Simulation summary

formula & space group & system & method & result \\
\hline
monoclinic S4 Te2 V1 Zr2 & Cm & freestanding sheet, 2L & HSE06+D3(BJ) & calculated band gap 0.00 eV \\
In2S3 & Imm2 & (100) surface, 11.8 Å film & r2SCAN & electron affinity 4.52 eV \\